First-principles data

Pb3ZrTi2O9 in Pm, +2.25% biaxial strain in the (001) plane | DFT (PBEsol) | lattice constant a: 5.915 Å | cell parameter along the b axis: 4.051 Å | length of lattice vector c: 8.805 Å | crystal density: 7.793 g/cc | average nearest-neighbor distance: 2.015 Å | shortest Pb–X distance (X in the first shell): 2.384 Å
Ga$_{3}$AlN$_{4}$ in Cm, #8, Cm-ordered, unlike-pair fraction 29% | PET-MAD-S 1.6 (machine-learned potential) | ΔE$_{f}$: -0.9 eV atom⁻¹
Y$_{2}$PbSnO$_{6}$ in R$\bar{3}$, #148 | MACE-MPA-0 (machine-learned potential) (remark: without LO-TO splitting) | top zone-centre optical mode: 595 cm-1
W$_{3}$MoS$_{4}$Se$_{4}$ in Cm, #8, (100)-plane biaxial strain: -1.6% | PBE0@PBE | calculated minimum direct band gap: 2.386 eV
CdZn$_{3}$O$_{4}$, 2D sheet | DFT (PBE) | calculated minimum direct band gap: 2.252 eV
VSnPtSe$_{6}$ in P3m1, #156, (0001)-plane biaxial strain: +2% | rev-vdW-DF2 | density of states within about 0.2 eV of the Fermi energy: 0.427 states/eV per atom | spin polarisation near the Fermi level: 72.45 % | largest single-site spin moment (m$_{max}$): 1.516 Bohr magnetons | E$_{strain}$: 6.597 meV/atom | average in-plane normal stress (+ tensile, − compressive): 2.293 GPa
Ru$_{5}$Ni$_{2}$Pt in Pm, #6, P = 6 GPa | rVV10 | calculated band-gap energy: 0.0 eV
ScInAl2N4 in P3m1, at 1.5 GPa | DFT (PBEsol) | lattice constant a: 3.298 Å | length of lattice vector c: 10.60 Å | crystal density: 4.486 g/cc | average nearest-neighbor distance: 1.959 Å | shortest In–X distance (X in the first shell): 2.088 Å | longest In bond length in the first coordination shell: 2.195 Å
Ge2Sb2SeTe4 in Cm | DFT (PBEsol) (remark: without LO-TO splitting) | top zone-centre optical mode: 155 cm-1
Ga$_{2}$AlSb$_{3}$ in I$\bar{4}$m2, #119 | DFT (PBE) | K$_{0}$: 46 GPa
NaLaSn$_{2}$O$_{6}$ in I$\bar{4}$2m, #121 | SevenNet-0 (machine-learned potential) (remark: without LO-TO splitting) | top zone-centre optical mode: 728 cm-1
YTi$_{2}$NbO$_{8}$ in I$\bar{4}$, #82, lattice parameters set to YSi$_{2}$NbO$_{8}$ values | DFT (PBE) | calculated band-gap energy: 2.6 eV
Na$_{2}$SnMoO$_{6}$ in R$\bar{3}$, #148 | DFT (PBE) | electron band mass: 0.55 m_0
Al$_{2}$CS in R3m, #160, under uniaxial strain of +2% in the [11$\bar{2}$0] direction | DFT (PBE) (remark: without LO-TO splitting) | top zone-centre optical mode: 716 cm-1
zinc-blende BP in F-43m, -3% uniaxial strain along [110], other dimensions held | GFN1-xTB (tight binding) | calculated band-gap energy: 1.8 eV [experimental value: unstrained BP (zinc blende, F-43m): band gap 2.0 eV]
Pb4Zr2Sb2O13 in Imm2 | DFT (PBEsol) | volume: 14 Å^3/atom